Calculated properties

Task: estimate the LDA result for intermetallic Ta2Ru(1 1 0) surface [P4/mmm] (9.0 Å thick) (remark: doubtful: it includes the strain energy of another functional's geometry).
Answer: E_surf 2.74 J m-2

Task: estimate the r²SCAN result for intermetallic Y6CoCu5(0 0 1) surface [Immm] (14.4 Å thick).
Answer: E_surf 1.11 J m-2

Q: What does r2SCAN+SOC give for intermetallic LaCuZnGa2(1 0 0) surface [I-4m2] (6.4 Å thick)?
A: The E_surf is 1.34 J m-2.

Task: estimate the WC result for intermetallic CoCu3(0 1 0) surface [C2/m] (4.9 Å thick) (remark: doubtful: it includes the strain energy of another functional's geometry).
Answer: E_surf 2.53 J m-2

Task: estimate the HSE06 result for the (11-20) surface of AuCu2Sn3 [R-3] (3.6 Å film) (remark: doubtful: it includes the strain energy of another functional's geometry).
Answer: E_surf 0.61 J m-2

Task: estimate the LDA result for Heusler VRu2Ga(1 1 0) surface (8.4 Å thick) (remark: doubtful: it includes the strain energy of another functional's geometry).
Answer: E_surf 2.77 J m-2

Q: What does MACE-MPA-0 (machine-learned potential) give for the (11-20) surface of Si4CGe3 [P3m1] (9.2 Å film)?
A: The E_surf is 0.54 J m-2.

Q: What does PBEsol give for Ag2ClBr(0 1 0) surface [Fmm2] (17.7 Å thick)?
A: The E_surf is 0.09 J m-2.

Q: What does MACE-MPA-0 (machine-learned potential) give for intermetallic Ta2Co(1 0 0) surface [I4/mcm] (12.1 Å thick)?
A: The E_surf is 2.77 J m-2.

Task: estimate the SG4 result for a (1 0 0)-oriented surface of BaSrSi (barium strontium silicide) [Pnma] (16.8 Å thick) (remark: doubtful: it includes the strain energy of another functional's geometry).
Answer: E_surf 0.57 J m-2

Q: What does PBEsol give for intermetallic MgVRu2(1 1 0) surface [P4/mmm] (8.4 Å thick)?
A: The E_surf is 2.43 J m-2.

Task: estimate the SevenNet-l3i5 (machine-learned potential) result for the (001) surface of Ti2Co7 [Fmmm] (17.4 Å film).
Answer: E_surf 1.86 J m-2

Task: estimate the PBEsol result for a (1 1 0)-oriented surface of Zr2Pd2AlSb (zirconium palladium aluminum antimonide) [I-42d] (8.8 Å thick).
Answer: E_surf 1.84 J m-2

Q: What does r2SCAN+D3(BJ)-ATM give for CdZn3Se2Te2(11-20) surface [P3m1] (8.4 Å thick)?
A: The E_surf is 0.29 J m-2.

Q: What does r2SCAN+SOC give for the (10-11) surface of HfCu2 [P6/mmm] (6.7 Å film) (remark: doubtful: it includes the strain energy of another functional's geometry)?
A: The E_surf is 1.82 J m-2.

Task: estimate the HSE06 result for the (11-20) surface of AgInSeTe [R3m] (4.4 Å film) (remark: doubtful: it includes the strain energy of another functional's geometry).
Answer: E_surf 0.08 J m-2